Crystal  Symmetry  System  Method  Result  observed
Li7O6Ta  R3  -1.5% biaxial strain in the (11-20) plane  r2SCAN meta-GGA  strain energy per atom 2.582 meV atom⁻¹; mean in-plane stress σ∥ (positive = tensile) -3.030 GPa  -
chalcopyrite AlCuSe2  I-42d  -1% biaxial strain in the (100) plane  r2SCAN meta-GGA  lattice constant c 10.94 Å; D_calc 4.813 g/cm^3; nearest-neighbor distance averaged over all atoms 2.402 Å; minimum first-shell coordination distance d_min of Cu 2.414 Å; longest Cu–neighbour distance in the first coordination sphere 2.414 Å; strain component in the direction normal to (100) 1.192 %  unstrained AlCuSe2 (chalcopyrite, I-42d): a = 5.617, c = 10.92 Å (298 K), density = 4.7 g/cm³